Simulation summary

DFT-r2SCAN predicts that Pt2CuH2 (space group I4/mmm) has a magnetic moment of 0.00 μB per atom.

DFT-r2SCAN gives MgAg2SiTe4 (space group I-42m, tetragonal) a magnetic moment of 0.00 μB per atom.